Calculated properties

At the DFT-r2SCAN level, Al1 Co3 Fe2 (P-3m1) shows a modulus of elasticity in shear of 123 GPa and a Young's modulus E of 307 GPa.

According to DFT-HSE06, Sm(CO3)(OH) (P212121) (remark: 4f levels left out) has a calculated direct band gap of 7.37 eV and a calculated band gap with SOC of 7.33 eV.

At the DFT-r2SCAN level, Cu1 Sb1 Te1 (Pnma) shows a bulk modulus B_0 of 52 GPa.

According to DFT-r2SCAN, Ga9 Ni2 Sc3 (Immm) has a formation enthalpy of -0.54 eV per atom.

At the r²SCANh level, Ba3 In1 N1 (C2/m) shows a density of 4.94 g/cm^3 and an E_hull (compound itself excluded from the hull) of -10 meV per atom.

According to r²SCAN, against HSE06's band edges, a copper-for-zinc substitution (Cu_Zn) in P4 Si1 Sn1 Zn2 (I-4) has an acceptor ionization energy ΔE_A from the valence band edge of 0.52 eV and a trap depth of the deepest defect level, relative to the nearest band edge of 0.52 eV.

According to DFT-r2SCAN, a (331) slab of brunogeierite (Fe2GeO4) has a surface energy σ of 0.74 J m⁻².

At the r²SCAN+rVV10 level, Ga2 Se2 Te1(010) (Cc) shows an ionization energy of 4.99 eV.